Compound & Symmetry & System & Functional & Remark & Result \\
\hline
tetragonal GaPSe$_{4}$ & P$\bar{4}$2c, #112 & pressure: 1.5 GPa & rVV10 & - & volume 26.5 Å³ per atom \\
tetragonal barium yttrium zinc selenide BaY$_{2}$ZnSe$_{5}$ & I4/mcm, #140 & in the unit cell of BaLa$_{2}$ZnSe$_{5}$ & HISS & - & calculated smallest direct gap 1.915 eV \\
orthorhombic Ti-Mo compound TiMo$_{2}$ & Cmmm, #65 & - & EAM (force field) & - & lowest optical phonon at the zone centre (negative if imaginary) 127.3 cm⁻¹ \\
monoclinic scandium niobium oxide ScNbO$_{4}$ & P2/c, #13 & in the unit cell of AlNbO$_{4}$ & r2SCAN & without LO-TO splitting & highest zone-center phonon 907 cm⁻¹ \\
SrZnPtO4 & P2/m & - & r2SCAN+D3(BJ) & doubtful & hole mass (harmonic mean over directions) 1.117 m_e \\
rhombohedral SiSbH & R3m, #160 & - & HSE06+D3(BJ) & - & calculated band gap 2.01 eV \\
trigonal In$_{3}$Al$_{3}$Sb$_{2}$As$_{4}$ & P3m1, #156 & pressure: 3 GPa & r2SCAN & - & lowest optical phonon at the zone centre (negative if imaginary) 29.71 cm⁻¹ \\
rhombohedral platinum selenide PtSe$_{2}$ & R$\bar{3}$m, #166 & pressure: 1 GPa & rVV10 & - & density of states within about 0.2 eV of the Fermi level 0.112 states/eV per atom \\